First-principles data

| crystal | case | theory | remark | result |
|---|---|---|---|---|
| hydrogen-terminated germanium (111) with one Ge-H bond per top-layer atom | etch step (*Ge)3Ge(CH3) + H2O(g) → (*Ge)2Ge(CH3)(OH) + *GeH (H2O breaking the Ge-Ge back bond), simulation box with 1.25 nm² in-plane area | transition-state theory on r2SCAN+rVV10 | this method missed its lab check on barriers | decadic logarithm of the barrier-crossing frequency per vacant site in s⁻¹ from the gas at 1 Torr and 25 °C -30.0; decadic logarithm of the barrier-crossing frequency per vacant site in s⁻¹ from the gas at 1 Torr and 250 °C -16.4; decadic logarithm of the barrier-crossing frequency per vacant site in s⁻¹ from the gas at 1 Torr and 600 °C -9.1; decadic logarithm of the barrier-crossing rate constant in s⁻¹ from the adsorbed state at 25 °C -24.3 |
| hydrogen-terminated silicon (111) with one Si-H bond per top-layer atom | etch step (*Si)3Si(CH3) + HCl(g) → (*Si)2SiCl(CH3) + *SiH (HCl breaking the Si-Si back bond), simulation box with 1.15 nm² in-plane area | transition-state theory on HSE06-D3(BJ)//r2SCAN+rVV10 with a ωB97M-V cluster correction | r2SCAN+rVV10 missed its lab check on barriers; a lower path may exist | decadic logarithm of the barrier-crossing frequency per vacant site in s⁻¹ from the gas at 1 Torr and 25 °C -28.0; decadic logarithm of the barrier-crossing frequency per vacant site in s⁻¹ from the gas at 1 Torr and 250 °C -14.7; decadic logarithm of the barrier-crossing frequency per vacant site in s⁻¹ from the gas at 1 Torr and 600 °C -7.5; decadic logarithm of the barrier-crossing rate constant in s⁻¹ from the adsorbed state at 25 °C -21.3 |
| amorphous SiO2 (4.1 F nm⁻²) | ligand transfer F* + In(CH3)3 → CH3* + InF(CH3)2, which hands CH3 to a top Si atom (originally bonded to 3 O and 1 F), periodic surface cell, 1.45 nm² in area | transition-state theory on HSE06-D3(BJ)//r2SCAN+rVV10 | r2SCAN+rVV10 missed its lab check on barriers; one patch of a glass that a learned potential made; the surface is metastable, as it has a lower form | common logarithm of the reaction frequency per free site in s⁻¹ at 150 °C, gas supplied at 1 Torr -9.7; common logarithm of the reaction frequency per free site in s⁻¹ at 250 °C, gas supplied at 1 Torr -7.9; common logarithm of the reaction frequency per free site in s⁻¹ at 350 °C, gas supplied at 1 Torr -6.7; common logarithm of the elementary-step rate constant in s⁻¹ at 150 °C, referenced to the adsorbed state -5.9; common logarithm of the elementary-step rate constant in s⁻¹ at 250 °C, referenced to the adsorbed state -2.7; common logarithm of the elementary-step rate constant in s⁻¹ at 350 °C, referenced to the adsorbed state -0.5 |